DFT results

Sr2Zr3O8 (C2/m) by MACE-MPA-0 (machine-learned potential) -> V/N 15.9 Å³/atom
NbRh (Pmma) by BEEF-vdW -> DOS within ~0.4 eV of EF 0.916 states/eV per atom
BaFe2Se4 (I4/m) by TASK (remark: not the ground state; doubtful) -> DOS within ~0.2 eV of EF 0.832 states/eV per atom
NbMnCoGa (F-43m), (110) surface, 4.2 Å film by DFT-HSE06 -> largest local spin magnetic moment μ_spin 3.699 Bohr magnetons
Cd3Hg3Se2Te4 (P1), neutral H interstitial defect, 24-atom host supercell, chemical potentials taken from the elemental phases by MACE-MPA-0 (machine-learned potential) -> energy of formation 0.38 eV
Hf2Zr3S7Se3 (Cm), sheet, 2 layers by r²SCAN+rVV10 (remark: doubtful) -> effective mass of electrons 0.50 m0
ThCr2Si2-type SrRh2As2, Sn dopant on an As site, 1-in-10 replacement by DFT-PBEsol -> ΔE_sub 0.52 eV
Sc2InN3 (Pmmn), (010) face, 9.1 Å thick film by DFT-HSE06 (remark: doubtful: it includes the strain energy of another functional's geometry) -> E_surf 1.13 J m-2
Sc2HfB6 (P6/mmm), (10-10) face, 14.1 Å thick film by r²SCAN+SOC -> work function Φ 3.68 eV
La3Al2Tl2Sn2 (Cm) by optB88-vdW -> DOS within ~0.4 eV of EF 0.393 states/eV per atom
Ir3PtGe4 (Pm), neutral Ge interstitial, 32-atom cell, from the pure elements by BLYP (remark: doubtful: it includes the strain energy of another functional's geometry) -> energy of formation 5.43 eV
Ruddlesden–Popper Ba3Sn2O7, Cr dopant on a Sn site, 1-in-4 replacement by DFT-r2SCAN -> net μ_spin per cell 2 Bohr magnetons, largest local spin magnetic moment μ_spin 1.770 Bohr magnetons
MgPtAgGa (F-43m), (110) face, 4.5 Å thick film by MS-PBEl -> work function Φ 3.67 eV
AcZnAsO (P4/nmm), (100) face, 4.1 Å thick film by HSEsol -> calculated band-gap energy 1.65 eV
KAsSe2 (Cc), Cl dopant on a Se site (site 2 of 4), 1-in-16 replacement by PBEsol+D3(BJ) -> net μ_spin per cell 1 Bohr magnetons, largest local spin magnetic moment μ_spin 0.165 Bohr magnetons
Ca3Ni4Cu4 (I-42m), Fe dopant on a Cu site, 1-in-12 replacement by r²SCAN+rVV10 -> DOS within ~0.4 eV of EF 0.495 states/eV per atom, spin polarization near EF -22.23 %, net μ_spin per cell 4.308 Bohr magnetons, largest local spin magnetic moment μ_spin 3.130 Bohr magnetons
hcp aluminium, Nb on a lattice site, 2.08% Nb doping by DFT-r2SCAN -> lattice parameter a 2.817 Å, c-axis length 4.637 Å, average nearest-neighbor distance at the 12-coordinate dopant site 2.830 Å, ΔV_atom/V_atom -0.258 %
La2H2Cl3I (P3m1), neutral La interstitial, 32-atom cell by HSE06+D3(BJ) -> calculated occupied-unoccupied gap 0.039 eV, net μ_spin per cell 3 Bohr magnetons, largest local spin magnetic moment μ_spin 0.336 Bohr magnetons
Sc3Zn2Ga (P-3m1) by DFT-HSE06 -> DOS within ~0.2 eV of EF 0.515 states/eV per atom
orthorhombic iron disilicide by DFT-HSE06 -> calculated widest DOS gap near the Fermi level EF 1.664 eV, calculated occupied-unoccupied gap 1.664 eV [expt.: band gap 0.85 eV (β, direct, approximate)]
hexagonal Sb2Te (P-3m1), P substituting for Sb (site 2 of 3), 1 in 24 by r²SCAN+rVV10 -> DOS within ~0.4 eV of EF 0.156 states/eV per atom
VIr2 (I41/amd), (001) face, 11.5 Å thick film by DFT (LDA) -> calculated band-gap energy 0.00 eV
Ta2VN3 (P-6m2), O dopant on a N site (next to 6 Ta), 1-in-12 replacement by optPBE-vdW (remark: doubtful: it includes the strain energy of another functional's geometry) -> ΔE_sub -0.95 eV
Ti2CuAl4 (R3m), (11-20) face, 4.2 Å thick film by WC (remark: doubtful: the cells may differ in a second way, such as a distortion that only some of them made, so their differences needn't come from the stated change) -> work function Φ 3.76 eV